DFT results

## AuSi₂As₂P (Cmc2₁), (100) slab
r2SCAN results
specific surface energy: 0.41 J/m^2

## TiGe₇O₁₆ (Cmmm)
r2SCAN results
E_f: -1.99 eV atom⁻¹